DFT results

crystal & space group & case & theory & remark & work function Φ [eV] \\
\hline
La-Ag-Zn compound La5AgZn4 & P4/mmm, no. 123 & (110) surface, 10.5 Å film & HSE12s & doubtful: the cells may differ in a second way, such as a distortion that only some of them made, so their differences needn't come from the stated change & 2.94 \\
La-Pt-Au-Al compound LaPtAuAl2 & - & (100) slab, about 9 Å thick (on the ordered crystal's own axes), with Mg for the outermost Al & PBEsol & - & 3.66 \\